Calculated properties

crystal & symmetry & case & theory & remark & result & expt. \\
\hline
orthorhombic P3O7 & Pnma, #62 & - & r2SCAN+rVV10 & - & volume 12 Å³ per atom & - \\
orthorhombic magnesium niobium nitride (Mg2NbN3) & Cmcm, #63 & (312) surface plane & r2SCAN & - & ionization potential 5.4 eV & - \\
rhombohedral Ge3As2Se3 & R-3m, #166 & - & r2SCAN+rVV10 & - & computed band gap 0.2 eV & - \\
hexagonal ruthenium germanide (Ru3Ge) & P63/mmc, #194 & - & r2SCAN & - & volume 14 Å³ per atom & - \\
orthorhombic Ba2ReO3N & Cmcm, #63 & - & r2SCAN & - & bulk modulus 128 GPa & - \\
rhombohedral TlAg2IO6 & R-3, #148 & (10-11) surface plane & r2SCAN+rVV10 & - & work function 5.3 eV & - \\
trigonal lithium calcium iron nitride (LiCaFeN2) & P3m1, #156 & - & r2SCAN & - & density 3.81 g/cm³; energy above competing phases 61 meV/atom; cohesive energy 4.23 eV/atom & - \\
monoclinic Sr-Ca-Nd-Co compound SrCaNd2Co4 & Pm, #6 & - & r2SCAN & - & shear modulus 15 GPa; Young's modulus 40 GPa & - \\
orthorhombic iron gold arsenide (Fe2Au5As3) & Pmn21, #31 & - & r2SCAN+rVV10 & the magnetic order is undecided & largest atomic moment 3.05 μB; magnetisation 0.11 T; size of the spin polarisation at Fermi level 18 %; lead of parallel spins over the best other order -3 meV per magnetic atom & - \\
tetragonal Li-Mn-Al compound Li3Mn8Al5 & I4/mmm, #139 & - & r2SCAN & - & volume 14 Å³ per atom & - \\
tetragonal chromium arsenide & P4/nmm, #129 & - & r2SCAN & - & shear modulus 52 GPa; Young's modulus 130 GPa & - \\
rhombohedral RbSbO3 & R-3, #148 & - & HSE06 & - & computed least direct gap 4.71 eV & - \\
cubic AsTeBr & F-43m, #216 & (111) surface plane & r2SCAN+rVV10 & - & surface energy 0.3 J/m² & - \\
tetragonal iron dioxide & P42/mnm, #136 & - & r2SCAN & - & bulk modulus 138 GPa & - \\
K2Ba2Cu5Ti5F36 & P-1 & - & r2SCAN+U & - & largest atomic moment 0.77 μB; magnetisation 0.01 T; lead of parallel spins over the best other order -24.6 meV per magnetic atom & - \\
monoclinic yttrium cobalt titanium nitride (YCo3Ti2N4) & P2/m, #10 & - & r2SCAN & the magnetic order is undecided & net moment 0.6 μB per atom & - \\
hexagonal cesium acetylide & P-62m, #189 & - & diffusion Monte Carlo on cohesion (with LDA's fixed nodes) & - & cohesive energy by diffusion Monte Carlo 4.03 eV per atom & - \\
monoclinic yttrium scandium zirconium phosphide (Y2Sc2ZrP3) & P21/m, #11 & - & r2SCAN+rVV10 & - & density 4.49 g/cm³; energy above competing phases 108 meV/atom; cohesive energy 5.51 eV/atom; states at Fermi level 0.60 per eV per atom & - \\
cubic copper beryllium oxide (Cu2BeO4) & Fd-3m, #227 & - & r2SCAN+U & - & net moment 0.6 μB per atom & - \\
orthorhombic Mn2O2(BO3) & Cmcm, #63 & - & HSE06 & - & volume 10 Å³ per atom & - \\
tetragonal Co-Rh-Be compound CoRh2Be & P4/mmm, #123 & - & r2SCAN & - & net moment 0.8 μB per atom & - \\
orthorhombic gold tin oxide (AuSnO3) & Cmmm, #65 & - & r2SCAN & - & bulk modulus 166 GPa & - \\
cubic V-Cr-Al compound V2CrAl & F-43m, #216 & (110) surface plane & r2SCAN & - & surface energy 2.1 J/m² & - \\
tetragonal copper mercury oxide (CuHgO2) & I41/a, #88 & element: Cu & PBEsol+U+V & - & mean U by linear response 9.65 eV; mean V to the ligands by linear response 1.17 eV; d share of the valence-band top by PBEsol+U+V 9 % & - \\
trigonal cobalt nickel hydride (Co6Ni6H5) & P-3m1, #164 & - & r2SCAN & - & bulk modulus 214 GPa & - \\
Cs2MgAu4 & Pnma & (101) surface & r2SCAN & - & surface energy 0.3 J/m² & - \\
tetragonal NiTeO4 & P-421m, #113 & - & r2SCAN+U & - & bulk modulus 178 GPa & - \\
monoclinic yttrium tungsten boride (YW4B) & C2/m, #12 & - & r2SCAN & - & volume 16 Å³ per atom & - \\
orthorhombic gold gallium oxide (AuGa3O6) & Pmc21, #26 & - & r2SCAN & - & energy of formation -1.6 eV per atom & - \\
monoclinic yttrium chromium niobium oxide (YCrNbO6) & P21/c, #14 & - & r2SCAN+U & - & largest atomic moment 1.63 μB; magnetisation 0.23 T; lead of parallel spins over the best other order 1 meV per magnetic atom & - \\
orthorhombic manganese fluoride (Mn2F5) & Cmcm, #63 & - & r2SCAN+U & - & density 3.29 g/cm³; energy above competing phases 10 meV/atom & Mn2F5 (phase not stated): density = 3.86 g/cm³ (powder, directly measured, not X-ray) \\
monoclinic In2Ge2Te5 & Pm, #6 & - & r2SCAN+rVV10 & - & net moment 0.0 μB per atom & - \\